| formula | space group | functional | result |
|---|---|---|---|
| LaInGa | P-6m2 | DFT-PBE | volume 27 Å³ per atom |
| trigonal CsTlHfF₆ | P3m1 | HSE06@PBE | calculated smallest direct gap 7.300 eV |